Simulation summary

Q: What does PBEsol on r2SCAN geometries give for Nb_Hf in Hf in P6₃/mmc, #194 (remark: not checked against measurements)?
A: The solution energy (against bulk Nb) is 0.59 eV.

Task: estimate the r2SCAN+rVV10 result for one He atom in BSG dielectric containing four boron atoms per 15 silicon atoms (represented by Si₃₀B₈O₇₂) (guest in the most stable position of one cell, its centre 3.21 Å from the nearest atom of the empty glass, nearest guest–host pair He–O at 3.21 Å) (remark: not checked against measurements; the glass is a bond-switching model).
Answer: solution energy (from the free gas, negative if bound) -0.04 eV and zero-point correction to the solution energy 0.01 eV

Q: What does RPBE on r2SCAN geometries give for Ir on Ru's site in RuSi in Pm-3m (remark: not checked against measurements)?
A: The solution energy (against bulk Ir and bulk Ru) is 0.47 eV.

Task: estimate the r2SCAN+rVV10 on r2SCAN geometries result for an Co atom inserted into amorphous Na₂Si₂O₅ (+2 charge state, Fermi level at the middle of the gap, averaged over supercells using the most stable site in each) (remark: not checked against measurements; a learned potential made the glass).
Answer: solution energy (against bulk Co) 1.12 eV and solution energy (against a free Co atom) -3.77 eV

Task: estimate the RPBE on rescaled r2SCAN geometries result for the bound S–vacancy pair, with the vacancy on the O site, in RuO₂ in P4₂/mnm, #136 (S coordination: 3 Ru + 1 O, vacancy E_f included, S ref.: H₂S with H₂ evolved, O ref.: pure element) (remark: not checked against measurements; run without spin, though r2SCAN would give the crystal moments).
Answer: solution energy (without zero-point energy) 2.83 eV and solution energy (with zero-point energy from r2SCAN) 2.78 eV

Task: estimate the PBEsol on r2SCAN geometries result for Cd_Mo in MoC in P6̄m2, #187 (remark: not checked against measurements).
Answer: solution energy (against bulk Cd and bulk Mo) 5.39 eV

Task: estimate the RPBE on r2SCAN geometries result for an extra P atom in amorphous W4N (relaxed from the largest voids, mean over sites) (remark: not checked against measurements; a learned potential made the glass).
Answer: solution energy (against bulk P) -0.63 eV

Q: What does optB86b-vdW on r2SCAN geometries give for Zr on Mo's site in Mo3Al in Pm-3n (remark: not checked against measurements)?
A: The solution energy (against bulk Zr and bulk Mo) is 0.20 eV.

Task: estimate the r2SCAN meta-GGA result for interstitial Mg in TaN in P-62m (remark: not checked against measurements; may not be converged with the cell's size).
Answer: solution energy (against bulk Mg) 9.91 eV

Q: What does optB86b-vdW on r2SCAN geometries give for Y_Si in Ni₂Si in Pnma, #62 (remark: not checked against measurements)?
A: The solution energy (against bulk Y and bulk Si) is 1.74 eV.

Task: estimate the r2SCAN meta-GGA result for Ag_Nb in Nb₄N₃ in I4/mmm, #139 (most stable of the symmetry-inequivalent sites, chemical-potential limits from the pure elements or the onset of spontaneous vacancies, other compounds neglected) (remark: not checked against measurements).
Answer: solution energy (Nb-rich, Ag from bulk Ag) 3.23 eV and solution energy (N-rich, Ag from bulk Ag) 1.60 eV

Task: estimate the PBEsol on r2SCAN geometries result for Au on Ta's site in Ta5N6 in P63/mcm (the lowest of the inequivalent sites) (remark: not checked against measurements).
Answer: solution energy (against bulk Au and bulk Ta) 5.75 eV